First-principles data

| crystal | symmetry | case | theory | remark | result |
|---|---|---|---|---|---|
| tetragonal (P42/nmc) HfO2 with Sc on 6.25% of the cation sites and compensating vacancies on 1.56% of the O sites | - | clamped to the polar phase's (111) plane at +2% biaxial strain, in its own lowest orientation, one quasi-random Hf30Sc2O63 cell | r2SCAN+rVV10 | the tetragonal cell is distorted, and is tetragonal only on average | effective coordination number of scandium 5.7 |
| reaction HfCp2* → Hf(Cp)* + (Cp)* on Hf/N-terminated HfN(100) | - | - | rev-vdW-DF2 | this method puts whole depositions too far uphill | reaction energy with each species adsorbed separately 0.28 eV |
| Si$_2$N$_2$O | - | PKA on the N sublattice, sinoite phase, lattice parameters c < b < a, knock-on atom bound to 3 Si, supercell of 200 atoms at 0 K, launched with 15.7 eV roughly 3° off the stretching direction of one of its bonds, 60° from head-on toward a bonded neighbour, 14° from the c axis, N atom 2.5 Å ahead and 1.1 Å off the launch line, single run | r2SCAN molecular dynamics | - | time to peak potential energy 41.1 fs; recoil atom displacement at peak potential energy 2.35 Å; minimum N–N distance reached in the cell 1.51 Å; N–O distance of closest approach in the simulation cell 2.47 Å; N–Si distance of closest approach in the simulation cell 1.51 Å; minimum O–O distance reached in the cell 2.77 Å |
| rearranged form of amorphous HfO2 with F, then modified (O replaced by 2 F: 0.8 per nm²) | - | recoil ejection of HfF from the surface, outward normal recoil of the whole HfF group, 2 Hf-O and 5 Hf-F bonds to the surface, Hf 1.77 Å below the highest atom, 1.19 nm² cell at 0 K | r2SCAN+rVV10 on r2SCAN geometries | not checked against measurements; a learned potential made the glass | energy cost of removing a neutral HfF group with both fragment and surface held rigid 21.02 eV |
| zircon-type ZrSiO$_4$ | - | pair made of a P-on-Si substitution and a vacancy on the O sublattice, charge 0, spin 1/2, about Cs symmetry, nucleus: P with 3 O at 1.60 to 1.63 Å, part of the defect, 3.08 Å from the atom with the most spin | r2SCAN on HSE06 geometries | - | Voronoi spin population of the atom 0.105 electrons |
| 1T-HfS$_2$ | - | Cu-on-Hf substitution | HSE06 | a charge may not be stable; a lower state may be missing; a further charge may be stable; this method missed its lab check | lowest stable net charge -3 e |
| bixbyite In2O3 | Ia-3 | Zn on In's site next to a vacancy of In, on the In site with 6 O neighbours at a mean 2.18 Å and the In site with 6 O neighbours at a mean 2.19 Å, net spin 4 μB at charge +2 and 3 μB at charge +1 | r2SCAN + one-dimensional multiphonon theory with HSE06 coupling | the same atoms are lower as another defect; the spin is unsure; one charge would lose its carrier to a band; from an extrapolated curve; other routes probably dominate; such values missed their lab check badly, and real capture can be far faster | direct multiphonon-emission cross section for conduction-band electron capture at 300 K, q = +2 7.2e-24 cm² |
| beta-Ga$_2$O$_3$ | #12 | Au-on-Ga substitution, 6-coordinate Ga site, mean Ga–O bond length 2.00 Å, spin-only moments 1 μB (charge +1) and 0 μB (charge 0) | r²SCAN | - | offset ΔQ of the potential energy curve minima for charge states +1 and 0 2.34 amu^½ Å; peak atomic displacement for the +1/0 charge-state pair 0.29 Å |
| zinc-blende InSb | - | Sr-on-In substitution, Δμ_Sr = 0 eV, Δμ_In = 0 eV, relative to the elemental phases | r2SCAN+rVV10 with HSE06 band edges | an unsure finite-size correction; not converged with the cell's size; not checked against measurements | defect formation energy ΔH$_D$,q (q = +1, E$_F$ = E$_V$) 0.18 eV |
| orthorhombic-phase Hf$_{0.5}$Zr$_{0.5}$O$_2$ with TiN(111) top and bottom electrodes | - | added Si atom (bonded to 1 O at 1.76 Å, 2 Ti at 2.57 to 2.59 Å and 1 Zr at 2.81 Å; 2.1 Å into the orthorhombic Hf0.5Zr0.5O2 from the electrode's outer plane that the polarization points towards) at Si on Zr's site (2.1 Å into the orthorhombic Hf0.5Zr0.5O2 from the electrode's outer plane that the polarization points towards) in a stack | PBEsol ΔSCF on r2SCAN geometries | atoms' shifts narrowly missed their lab check; one small model of the interface; includes a wider rearrangement of the stack; atoms move off their sites; the stack's own moments are left out; the oxide's binding energies are probably too high | Si 2p XPS peak position in binding energy (E$_F$ = 0, calibrated to one measured peak) 99.83 eV |
| ZnInGaO4 | R3m | interstitial Li, ordered model, charge +1 | r2SCAN + T-matrix | not checked against measurements; the defect's scattering is probably a little low; a charged defect's resonance can depend on the cell's size; the real, disordered material conducts heat much less well | lowest-lying phonon scattering resonance frequency, phase-shift derived, sharp or broad 4.1 THz |
| InN (000-1) face covered with adsorbed hydrogen | - | reaction CH3(g) + H* → CH4(g) (abstraction by a radical) at a surface N atom, θ(H) = 3/4, in-plane cell area 1.30 nm² | rev-vdW-DF2//r2SCAN+rVV10 | r2SCAN+rVV10 missed its lab check on barriers | activation energy from the adsorbed state 0.29 eV; transition-state energy relative to the separated reactants 0.08 eV; barrier for the back reaction of the adsorbed products 0.35 eV |
| the first intermediate in the aqueous cleavage of the Si-N bond of SiF3-N(SiH3)2 (a cluster model of silicon nitride) by water | - | 2 further explicit waters, in pure water, associative path; at this point: adduct | ωB97M-V/SMD//B3LYP-D4 | - | Wiberg bond index of the Si–N bond to the leaving group 0.74; intrinsic atomic orbital partial charge on the central silicon atom 1.98 e; IAO charge q(N) of the leaving atom -1.33 e; Wiberg bond index (WBI) for the new Si-O bond 0.56 |
| arsenic vacancy near the Al$_2$O$_3$/In$_{0.5}$Ga$_{0.5}$As(110) interface | - | 9.1 Å deep in In$_{0.5}$Ga$_{0.5}$As, measured from interface 2 (lower (110) face of In$_{0.5}$Ga$_{0.5}$As against Al$_2$O$_3$), 2 Ga + 2 In neighbours | r²SCAN | one site in one model; one charge is only metastable; the same calculation in HSE06 missed its lab check | (-1/-2) charge transition level above the VBM of In$_{0.5}$Ga$_{0.5}$As 0.91 eV |
| reactant complex of the gas-phase abstraction TaH3Cp2 + CH3 → TaH2Cp2 + CH4 | - | S = 1/2 | ωB97X-D3(BJ) | - | Ta–H distance (bond broken in the reaction) 1.75 Å; Ta–H Mayer BO (bond cleaved in the reaction) 0.89; C-H bond distance (bond that forms during the reaction) 3.47 Å; C–H Mayer BO (bond made in the reaction) 0.00 |
| C replacing O in the TiN(001)/m-HfO$_2$(010)/TiN(001) stack with 3.7 additional O per square nanometre | - | in monoclinic HfO$_2$, 9.9 Å from the outermost electrode layer at interface 1, site with 3 Hf nearest neighbours, areal density 9.4×10¹³ cm⁻² | HSE06 | one site in one model; another charge is nearly as low | charge state at the electrode Fermi level -1 e; number of electrons the electrode gains from the defect, from Bader analysis -0.43; d$_{min}$ of the C atom (bond to Hf) 2.070 Å; net atomic charge of C from Bader analysis -1.50 e |
| hydroxylated α-Al2O3(0001), with 15.3 bridging OH per nm², then modified (OH replaced by Cl: 15.3 per nm²) | - | recoil ejection of Al2Cl5 from the surface, outward-normal kick to Al$_2$Cl$_5$ (2× Al-Cl surface bonds, Al at −1.71 Å relative to the highest atom), 1.37 nm² cell area, 0 K, one trajectory, 3.395 eV recoil, fragment comprising the kicked atoms and ligands that remained bound to them, less any that dissociated | r2SCAN molecular dynamics | - | fragment rise at 266.04 fs 3.51 Å; fragment rise at 317.03 fs 4.02 Å; fragment rise at 368.03 fs 4.50 Å; fragment rise at 425.03 fs 5.00 Å; fragment rise at 497.03 fs 5.52 Å; fragment rise at 617.02 fs 6.00 Å |
| rutile MgF$_2$ | - | Se-on-F substitution | HSE06 | a further charge may be stable; the carriers may be the host's own; a charge may not be stable; not checked against measurements | most positive thermodynamically stable charge state 5 e |
| an O vacancy near the interface of amorphous Al2O3 on ZnO(11-20) | - | 2.3 Å into the amorphous Al2O3 from interface 2, at a site bonded to 3 Al | HSE06 | one site in one model; this method missed its lab check | one third of the trace of the 27Al hyperfine tensor A, atom with the most spin, charge state +1 540.1 MHz |
| OH-functionalized Si(100)-(2×1) with one OH/H pair on each dimer, identically oriented throughout the row | - | reaction O-H* + Zr(NMe2)4 → O-Zr(NMe2)3* + HNMe2 (first ligand exchange), cell area 1.18 nm² | r2SCAN+rVV10 | its k-points omit Γ, so the gap may be too wide | position of the slab's highest filled level on the vacuum scale prior to the reaction step -4.94 eV; lowest unoccupied eigenvalue of the slab prior to the step (E$_{vac}$ = 0) -3.39 eV |
| polar orthorhombic (Pca21) HfO2 with Gd on 12.5% of the cation sites and F on 6.25% of the anion sites | - | stress-free, one quasi-random Hf28Gd4O60F4 cell, uniform polarization reversal with oxygen crossing the cation planes, through Pbcm | r²SCAN | not checked against measurements | switching barrier E$_b$ 160.2 meV per formula unit; energy of the polarization-reversed state with respect to the starting state, for a fixed dopant arrangement 12.4 meV per formula unit; spontaneous polarization P$_s$ (half the switched charge along c) 64.3 μC/cm2 |
| BN | #216 | Pd-on-B substitution | DD-RSH-CAM | less sure for a partly filled d or f shell | (-/2-) defect level above the top of the valence band 5.03 eV; (-/2-) defect level below the bottom of the conduction band 1.51 eV; (2-/3-) defect level above the top of the valence band 6.13 eV; (2-/3-) defect level below the bottom of the conduction band 0.41 eV |
| amorphous oxide with a metal composition of In:Ga:Zn = 4:1:1 | - | O atom (bonded to 4 In at 2.09 to 2.27 Å), defect-free quenched configuration #7 | HSE06 on r2SCAN geometries | such values missed their lab check; a learned potential made the glass | ¹⁷O quadrupole coupling constant (C_Q) -1.68 MHz |
| MgZnO$_2$(Pmc21):Ga_Mg 12.5%, 2.6×10²¹ cm⁻³ | - | chemically ordered alloy, periodic neutral impurities, r2SCAN lattice of the undoped host, spin-orbit coupling neglected | r²SCAN | the same calculation in HSE06 missed its lab check | Burstein–Moss shift of the undoped host at the same electron concentration in the rigid-band approximation 1.588 eV; optical effective mass for the same electron doping modeled by a rigid Fermi-level shift in the undoped host 0.601 m_e; rigid-band unscreened plasma energy of the pristine host at equal electron density 2.46 eV |